Calculated properties

Calculations on Zn3Au2Cu (P4/mmm) with LDA (remark: doubtful: it includes the strain energy of another functional's geometry) yield a formation energy of -0.18 eV per atom.

With AM05, we obtain for ZnPb4S4Se (R3m) (remark: doubtful: it includes the strain energy of another functional's geometry) a formation energy of -0.36 eV per atom.

With r2SCAN, we obtain for ZrNbRuC (P63mc) a formation energy of -0.50 eV per atom.

Calculations on K2MnH5 (P4/mmm) with PBEsol (remark: not the ground state) yield a formation energy of -0.10 eV per atom.

With LDA, we obtain for Al2SeSBr2 (P-1) (remark: doubtful: it includes the strain energy of another functional's geometry) a formation energy of -1.16 eV per atom.

Calculations on TaTiBa2O6 (Fm-3m) with HSE06 yield a formation energy of -3.12 eV per atom.

Calculations on CdAgLaP2 (P3m1) with vdW-DF-cx (remark: doubtful: it includes the strain energy of another functional's geometry) yield a formation energy of -0.70 eV per atom.

Calculations on Mo2BGa (P63/mmc) with rev-vdW-DF2 (remark: doubtful: it includes the strain energy of another functional's geometry) yield a formation energy of -0.25 eV per atom.

With PBEsol+D3(BJ), we obtain for Ca3Sr2K (P4/mmm) a formation energy of 0.07 eV per atom.

With r²SCAN+rVV10, we obtain for Fe4TiSc (F-43m) (remark: doubtful) a formation energy of -0.22 eV per atom.

Calculations on Ti3S (R-3c) with PET-OMat-S (machine-learned potential) yield a formation energy of -0.59 eV per atom.

With PET-MAD-S 1.6 (machine-learned potential), we obtain for AuKS (Pnma) a formation energy of -0.89 eV per atom.

Calculations on Ag2MgSrSi2 (P-3m1) with HSE06 yield a formation energy of -0.18 eV per atom.

Calculations on Ti2SrKO6 (P4/mmm) with HSE06 yield a formation energy of -2.72 eV per atom.

With HSE06+D3(BJ), we obtain for Pt2Sn2S6TeSe (Cm) (remark: doubtful: it includes the strain energy of another functional's geometry) a formation energy of -0.51 eV per atom.

Calculations on CdSrCs2Br6 (Fm-3m) with r2SCAN yield a formation energy of -1.99 eV per atom.

With HSE06, we obtain for AlZrSe (P4/nmm) a formation energy of -0.98 eV per atom.

With PBEsol, we obtain for Y3SeS2 (P-3m1) a formation energy of -2.06 eV per atom.

With HSE06, we obtain for Zn2SnPbTe4 (C2/m) a formation energy of -0.30 eV per atom.

With HSE06, we obtain for RhBaSiO6 (P312) a formation energy of -1.75 eV per atom.

Calculations on KBrCl2 (R-3m) with LDA yield a formation energy of -1.25 eV per atom.

Calculations on VCu3S3Se (R3m) with PBEsol yield a formation energy of -0.60 eV per atom.

Calculations on IrRuHfY (I4/mmm) with MACE-MPA-0 (machine-learned potential) yield a formation energy of -0.76 eV per atom.

With PBEsol, we obtain for CuNiRu (I4mm) a formation energy of 0.18 eV per atom.